First-principles data

Q: What does HSE06-D3(BJ)//r2SCAN+rVV10 with a ωB97M-V cluster correction give for the etch step (*Ge)2Ge(OH)2 + H2O(g) + NH3(g) → (*Ge)Ge(OH)3 + *GeH + NH3(g) (H2O breaking the Ge-Ge back bond, with NH3 as the proton's relay; once the site has reacted with 1 H2O) on H-terminated Ge(111) (one H per surface Ge atom) (in-plane cell area of 1.25 nm²) (remark: r2SCAN+rVV10 missed its lab check on barriers; a higher saddle may lie on the way; the saddle covers only a later part of the step; the saddle covers only part of the step)?
A: The reverse barrier (from the adsorbed products) is 1.23 eV.

Task: estimate the r2SCAN+rVV10 result for a Si3≡Si• dangling bond near the HfSiO₄/Si(001) interface (0.5 Å into the Si from interface 2, the lower (001) face of Si against HfSiO4, total charge 0, reaction: Si-Cl + H2O → Si-OH + HCl) (remark: one path at one site in one model; the climb out of an intermediate well exceeds this barrier; more than one step, with one saddle converged; not checked against measurements).
Answer: reverse barrier 0.09 eV